DFT results

When tetragonal LiNaO4Se in No. 82 is calculated with LDA (remark: doubtful: it relaxed to a cell whose proportions differ from the given one's by over 8%), the ΔH_f is -1.47 eV per atom.